r²SCAN+rVV10 gives a (001) SrTiO3/BaZrO3 perovskite SL (1 and 1 cation planes in turn, stress-free) (remark: not checked against measurements) an energy with respect to 0.5 SrTiO3 + 0.5 BaZrO3 in their perovskite phases of 150.9 meV per formula unit.